Calculated properties

crystal; space group; method; volume [Å³ per atom]
InGaAl4N2P4; Cm; r2SCANh; 17.4
BaPd2Ga; Pmmn; GGA-PBEsol; 22.8
Zn4Ga; C2/m; r²SCAN; 15.1
Sc2PSb; C2/m; SOGGA11; 22.6
Ba2NbN3; C2/c; HSE; 20.1
ZrAuGa; F-43m; GGA-PBEsol; 20.1
BaSrScTiO6; F-43m; OFR2; 13.1
Ca2AgBiS4; P2/m; PET-OMAD-S (machine-learned potential); 22.1